Calculated properties

## β-Ga2O3 (C2/m) with substitutional Pb_Ga at a concentration of 3.2×10²¹ cm⁻³ (8.33% of Ga sites), periodic neutral doping, 6 O neighbour shell, cell fixed at the r2SCAN lattice of the undoped host, local symmetry m
DFT (r2SCAN) results
remark: not checked against measurements
average first-shell distance around lead: 2.257 Å
smallest interatomic separation between Pb and its nearest neighbors (NN): 2.182 Å
maximum Pb–ligand bond length: 2.335 Å
Pb offset from the regular lattice position: 0.28 Å
total magnetization per dopant atom: 0.77 Bohr magnetons
mean undoped-host bond length at the substitution site: 1.998 Å

## Si (Fd-3m) with Pb on 0.781% of the Si sites (3.9×10²⁰ cm⁻³), periodic array of neutral dopants, at the undoped r2SCAN lattice, site symmetry -43m
DFT (r2SCAN) results
remark: not checked against measurements
average first-shell distance around lead: 2.567 Å
Pb offset from the regular lattice position: 0.00 Å
mean undoped-host bond length at the substitution site: 2.357 Å